Compound; Symmetry; Functional; Theoretical least direct gap with spin-orbit coupling [eV]
Ba₃LaTa₃O₁₂; R3m; r2SCAN; 3.70